## N dangling bond (backed by three Ga) with added OH near the interface of Al2O3 on GaN(0001), 1.3 Å deep in GaN, interface 2, N-face (0001̄) GaN/Al₂O₃
HSE06 results
remark: one site in one model; the site was built around H, so may be tight; a lower structure may be missing; its depth differs with its charge; not checked against measurements
energy of the passivation reaction with O₂ and H₂ molecules as atom reservoirs, Fermi level at the mid-gap of GaN, exothermic < 0: -1.46 eV
ΔEr of passivation by H₂O releasing 1/2 H₂ (ΔEr < 0 exothermic), EF = midgap of GaN: 1.16 eV

## OH-containing Si_3≡Si dangling-bond site near the HfSiO₄/Si(001) interface, at a depth of 0.7 Å in Si, measured from interface 1 between its upper (001) face and HfSiO₄
HISS results
remark: one site in one model; the site was built around H, so may be tight; a lower structure may be missing; its depth differs with its charge; not checked against measurements
passivation reaction energy (negative if exothermic) exchanging atoms with O₂ molecules and H₂ molecules at a Fermi level at mid-gap of Si: -4.35 eV
ΔE_pass (from H₂O, 1/2 H₂ released, EF at Si midgap, negative if exothermic): -1.59 eV

## O dangling bond (backed by one Si) with added OH near the interface of SiO2 on Si(001) (model 2), in the amorphous SiO₂, 3.8 Å away from interface 2
HISS results
remark: one site in one model; its depth differs with its charge; the site was built around H, so may be tight; a lower structure may be missing; not checked against measurements
passivation reaction energy (negative if exothermic) exchanging atoms with O₂ molecules and H₂ molecules at a Fermi level at mid-gap of Si: -0.88 eV
ΔE_pass (from H₂O, 1/2 H₂ released, EF at Si midgap, negative if exothermic): 1.88 eV

## N dangling bond (backed by two Si) with added OH near the interface of Si4O5N2 on Si(001), in the amorphous Si₄O₅N₂, 4.5 Å away from interface 2
r2SCAN results
remark: one site in one model; the site was built around H, so may be tight; a lower structure may be missing; not checked against measurements
passivation reaction energy (negative if exothermic) exchanging atoms with O₂ molecules and H₂ molecules at a Fermi level at mid-gap of Si: -1.34 eV
ΔE_pass (from H₂O, 1/2 H₂ released, EF at Si midgap, negative if exothermic): 1.14 eV